Simulation summary

HSE gives a (112̄0) slab of rhombohedral Ta₇Mo [R3̄m] (11.5 Å film) a work function Φ of 4.89 eV.
r²SCAN predicts that a (110) slab of L21 FeCo₂Ga (6.0 Å film) has a work function Φ of 4.77 eV.
r2SCAN+D3(BJ) predicts that a (010) slab of monoclinic Sr₆GeN₂ [C2/m] (7.9 Å film) has a work function Φ of 2.49 eV.
SCAN+rVV10 predicts that a sheet of Hf2TaS4Se2 [C2/m] (2 layers) has a work function Φ of 5.25 eV.
TM predicts that a nanosheet of rhombohedral ordered Zr₀.₇₅Ti₀.₂₅Te₂ [R3̄m] (3 layers) has a work function Φ of 4.95 eV.
r²SCAN gives a (112̄0) slab of rhombohedral Pt₃Ni₅ [R3m] (5.3 Å film) a work function Φ of 4.79 eV.
HSE predicts that the (100) surface of LaCuNiGe2 [P4/nmm] (4.2 Å film) has a work function Φ of 2.92 eV.
GGA-PBEsol predicts that a (110) slab of orthorhombic LaZnAl [Pnma] (7.9 Å film) has a work function Φ of 3.15 eV.
GGA-PBEsol gives the (111) surface of K2VBr6 [Fm-3m] (11.7 Å film) a work function Φ of 5.44 eV.
r²SCAN gives a (110) slab of cubic Mg₃Gd [Fm3̄m] (5.1 Å film) (remark: not the ground state) a work function Φ of 3.65 eV.
HISS+SOC predicts that the (110) surface of MgHfZrZn [P4mm] (10.9 Å film) has a work function Φ of 3.84 eV.
N12 predicts that the (110) surface of Y3AgCu2 [P4/mmm] (4.9 Å film) has a work function Φ of 2.85 eV.
HSE gives a (100) slab of tetragonal BaNiAuP [P4/nmm] (5.8 Å film) (remark: doubtful) a work function Φ of 3.04 eV.
optB88-vdW gives the (100) surface of AuSnBi2 [Pmmn] (7.8 Å film) a work function Φ of 4.39 eV.
BEEF-vdW predicts that the (10-10) surface of Mg4Pt2PdAu [R-3m] (6.5 Å film) has a work function Φ of 4.14 eV.
vdW-DF-cx predicts that a (112̄0) slab of rhombohedral Ta₂NbWC₃ [R3m] (4.6 Å film) has a work function Φ of 3.76 eV.
HSEsol predicts that a (100) slab of orthorhombic La₃Al₂Sn₂ [Immm] (11.0 Å film) has a work function Φ of 3.61 eV.
GGA-PBEsol predicts that a (010) slab of orthorhombic La₃PdGe₃ [Imm2] (10.8 Å film) has a work function Φ of 3.48 eV.
GGA-PBEsol gives a (101) slab of tetragonal Fe₂PtPdNi₂ [P4/mmm] (10.2 Å film) a work function Φ of 4.68 eV.
r²SCAN predicts that a (112̄0) slab of hexagonal ordered RhZn₂Ge₀.₅Si₀.₅ [P6̄m2] (10.2 Å film) has a work function Φ of 4.76 eV.
HISS gives the (100) surface of Ti5WZn2 [I4/mmm] (6.8 Å film) a work function Φ of 4.49 eV.
GGA-PBEsol predicts that a slab model of the (101̄0) surface of La₃Bi₂Se (about 12 Å thick (on the ordered crystal's own axes), with Mo for the outermost Bi) has a work function Φ of 3.06 eV.
HSE predicts that a (100) slab of orthorhombic BaRu₂O₆ [Pbam] (9.0 Å film) (remark: doubtful) has a work function Φ of 5.12 eV.
GGA-PBEsol predicts that the (100) surface of YFeGe [I4/mmm] (4.0 Å film) has a work function Φ of 3.50 eV.
r²SCAN predicts that a (112̄0) slab of hexagonal MgYbGa₄ [P6̄m2] (8.7 Å film) has a work function Φ of 4.03 eV.
HISS predicts that a (101̄1) slab of rhombohedral Y₂Ni₂Se [R3̄m] (13.4 Å film) has a work function Φ of 2.89 eV.
mBEEF gives the (100) surface of SrAuGa2Sn [Imm2] (6.5 Å film) a work function Φ of 4.01 eV.
r2SCAN+rVV10 predicts that a nanosheet of monoclinic ordered Hf₀.₇₅Zr₀.₂₅Se₀.₂₅Te₁.₇₅ [Cm] (1 layer) has a work function Φ of 4.85 eV.
MS1 gives a slab model of the (010) surface of CrIrNi (about 8 Å thick (on the ordered crystal's own axes)) a work function Φ of 5.22 eV.
GGA-PBEsol gives a (010) slab of orthorhombic HfRh₆Al₅ [Cmmm] (18.9 Å film) a work function Φ of 4.99 eV.
HSE gives the (100) surface of Ba2IrO4 [I4/mmm] (10.0 Å film) a work function Φ of 3.51 eV.
LDA gives a (001) slab of monoclinic Y₂Zr₂N₃ [C2/m] (5.5 Å film) a work function Φ of 3.68 eV.